Al3B5N5P3 (No. 8), two-dimensional crystal, 1 monolayer by DFT-LDA → m_h* (harmonic average over directions) 0.324 mₑ